When 6-layer WSe2 in the AbA CaC AbA BcB AbA BcB stacking sequence (sites lettered from the bottom, anions in capitals) is calculated with rev-vdW-DF2 with spin-orbit coupling (remark: not checked against measurements), the share of the conduction band minimum on layer 5 from the bottom is 9 % and the share of the conduction band minimum on layer 6 from the bottom is 2 %.